BaBi2O4 (C2/m) by DFT-r2SCAN -> volume 21.5 Å³ per atom